Simulation summary

Q: What does DFT-HSE06 give for Cu4O4SSe3Y4 (P4mm, no. 99)?
A: The theoretical minimum direct band gap is 2.667 eV.

Task: estimate the DFT-r2SCAN result for rhombohedral Al4C3 (R-3m) (+2.25% shear strain between [1-100] and [0001]).
Answer: theoretical minimum direct band gap 2.385 eV

Task: estimate the DFT-r2SCAN result for O4PtSn (Cmmm, no. 65) (remark: doubtful: the gap is so narrow that the bands may be crossed or inverted).
Answer: theoretical minimum direct band gap 0.089 eV

Task: estimate the vdW-DF-cx result for ordered W0.5Mo0.5Si (Imm2, no. 44) (remark: doubtful: it includes the strain energy of another functional's geometry).
Answer: enthalpy of formation -0.2 eV atom⁻¹

Q: What does DFT-r2SCAN give for AuGa2La3 (P4/mmm, no. 123) (remark: doubtful)?
A: The mean density of states in a window of roughly ±0.2 eV centred on EF is 0.850 states/eV per atom.

Q: What does DFT-r2SCAN give for WRuAl2 (I4/mmm) (on the lattice of WRuNi2)?
A: The 300 K lattice-scattering resistivity in the basal plane is 12.02 μΩ-cm, the ρph(300 K) along c is 11.55 μΩ-cm, the electron-phonon coupling constant λ is 0.608 and the average distance an electron travels between collisions at 300 K is 6.205 nm.

Q: What does HSEsol give for HIrS2 (R3m, no. 160)?
A: The theoretical minimum direct band gap is 2.597 eV.

Q: What does DFT-r2SCAN give for magnesium silicon arsenide (Pna2_1, no. 33) (remark: without LO-TO splitting)?
A: The maximum zone-center phonon frequency (no LO-TO splitting) is 406 1/cm.